First-principles data

Compound  Symmetry  System  Method  Result
Mg8Ni7RuRh8In8  F-43m, #216  -  r2SCAN meta-GGA  formation energy -0.4 eV/atom
Mg4Se3Cl2  Fdd2  -  r2SCAN+rVV10  magnetic moment 0.0 μB/atom
(0001) Nb2Au2C surface  P-3m1, #164  -  r2SCAN meta-GGA  work function 4.9 eV
CsSrHf6N9  P312, #149  He at an interstitial site (He_i)  r2SCAN meta-GGA  binding energy of one added He atom -0.12 eV; volume that one added He atom takes up 0.7 Å³; change of the cell's net moment with one He atom added 0.00 μB
Mg26Cd9SnTe36  P-4m2, #115  -  HSEsol  calculated band gap with spin-orbit coupling 1.53 eV; density 4.37 g/cm³; energy above competing phases 17 meV/atom
TaReO6  P21, #4  -  BEEF-vdW  magnetic moment 0.0 μB/atom
Ag5IF4  C2/m, #12  -  r2SCAN meta-GGA  density 7.44 g/cm³; energy above competing phases 10 meV/atom; cohesive energy 2.89 eV/atom
Ti29N30  P-1, #2  -  r2SCAN meta-GGA  volume 10 Å³/atom
K2Y2S3  R-3m, #166  -  rev-vdW-DF2  magnetic moment 0.0 μB/atom
TlBa4Mo5O20  I41/a, #88  -  r2SCAN+U  density 5.28 g/cm³; energy above competing phases 25 meV/atom
YInSe2  R-3m, #166  -  r2SCAN+rVV10  bulk modulus 43 GPa
(331) AuIn2 surface  Fm-3m, #225  -  r2SCAN meta-GGA  work function 4.2 eV